thermal ALD of Al₃Ti on Al-terminated Al₃Ti(110) using Ti(CH₃)Cl₃ and then Al(CH₃)₃, doses: 10 Pa for 2 s then 100 Pa for 10 s, with 5 s purges / a mean-field microkinetic model on RPBE//rev-vdW-DF2 (worse than guessing on published processes) (remark: this model missed its lab check; the model has no sink for the precursor's carbon, so any that stays limits growth; saturation is unsure, as dense layers rebuild the surface; no growth of Al3Ti, with solid C favoured; that may be false, as this functional puts deposition too far uphill) / net number of Al atoms deposited per unit area per cycle at 200 °C: 0.00 atoms/nm² / net number of Ti atoms deposited per unit area per cycle at 200 °C: 0.00 atoms/nm²